DFT results

Compound & Case & Theory & Remark & Result \\
\hline
aqueous oxidation of the Si-H bond of Si(NH2)3-H (a cluster model of hydrogen-rich nitride or polysilazane) by H2O2 & reactants plus 3 explicit H2O, etchant conc. 1 M, multistep oxidative route & ωB97M-V/SMD//B3LYP-D4 & this method missed its lab check; probably too high, as this functional overestimates saddles with a long O-O bond & electronic energy of the fifth transition state relative to the separated reactants (H-O forms, Si-H breaks, O-O breaks and H transfer) -33.2 kJ/mol \\
H$_3$PO$_4$-assisted hydrolysis of the Si–N bond in the silicon nitride cluster model Si(NHSiH$_3$)$_2$(OH)-NHSiH$_3$ in aqueous solution & associative pathway, 3 additional explicit waters, etchant concentration 1 mol/L & ωB97M-V/SMD//B3LYP-D4 & this method missed its lab check; the vibrations don't confirm a saddle & relative electronic energy of the Si–O bond-breaking transition state TS5 (separated reactants as zero) -43.0 kJ mol⁻¹ \\